First-principles data

GGA-PBEsol predicts that GdZnSn in P63/mmc has a maximum spin polarization of the phonon-limited current over all directions of 0.00 % and a magnitude of the average transport spin polarization (electron–phonon scattering only) of 0.00 %.